r²SCAN run on NbFeIrAl (F-43m) finished: density of states within about 0.4 eV of the Fermi energy = 0.491 states/eV per atom, spin polarization around the Fermi energy = 49.68 %, largest single-site spin moment (m_max) = 1.392 μ_B
HISS run on ordered Sr0.5Ca0.5O2(010) surface (C2/m), 7.1 Å film (remark: doubtful: it includes the strain energy of another functional's geometry) finished: surface formation energy = 0.69 J m⁻²
MGGAC run on LaNiFeAl2 (P4/nmm) finished: density of states within about 0.4 eV of the Fermi energy = 0.799 states/eV per atom, spin polarization around the Fermi energy = -11.70 %, largest single-site spin moment (m_max) = 2.523 μ_B
HSE run on TaWCN(11-20) surface (P-6m2), 5.8 Å film finished: density of states within about 0.2 eV of the Fermi energy = 0.372 states/eV per atom
HSE run on Ba3ZrRu2O9 (P63/mmc) finished: formation energy = -2.33 eV per atom
PET-OMAD-S (machine-learned potential) run on NbVW2Si2C6 (Cm) finished: bulk elastic modulus = 217 GPa
HSE run on Na16Ba6N (Im-3m), point defect Ba_Na^× (8-fold site), 46-atom cell, from the pure elements (remark: doubtful: it includes the strain energy of another functional's geometry) finished: defect formation energy = 0.33 eV
LDA (VWN) run on Ni6SiS2 (I4mm) finished: density of states within about 0.2 eV of the Fermi energy = 0.574 states/eV per atom
GGA-PBEsol run on SrCuCo2F8(010) surface (Cmmm), 10.8 Å film (remark: doubtful: the cell isn't fully relaxed) finished: work function = 5.52 eV
r2SCAN+rVV10 run on Sr2AgZn4Ga3 (P-4m2), neutral Ag-on-Ga antisite (5-fold site), 30-atom cell, from the pure elements (remark: doubtful: it includes the strain energy of another functional's geometry) finished: defect formation energy = 0.45 eV
rev-vdW-DF2 run on PtAgF6 (R-3) finished: density of states within about 0.4 eV of the Fermi energy = 0.726 states/eV per atom
r²SCAN run on SrRh6SiAs3 (P-6m2), neutral Rh vacancy (12-fold site), 33-atom cell finished: density of states within about 0.4 eV of the Fermi energy = 0.438 states/eV per atom
r²SCAN run on PdAu3Cu2In3 (P-62m), point defect Cu_i^×, 27-atom cell finished: largest displacement magnitude among host-lattice atoms = 0.759 Å
GGA-PBEsol run on NbGe2 (P3212), point defect Zr_Nb, 1 in 9 finished: density of states within about 0.4 eV of the Fermi energy = 0.339 states/eV per atom
r²SCAN run on Pb2MgN6Ge6O6 (R-3) finished: cell volume per atom = 15.4 A^3/atom
HISS run on PtAu3 (P-6m2) finished: calculated energy gap = 0.00 eV